Task: estimate the r2SCAN meta-GGA result for GePb2Si2C4Sn [P1].
Answer: mean distance from Pb to its 3 nearest neighbours 2.329 Å

Q: What does r2SCAN meta-GGA give for GePb₃C₃Sn [Cm]?
A: The mean distance from Pb to its 3 nearest neighbours is 2.350 Å.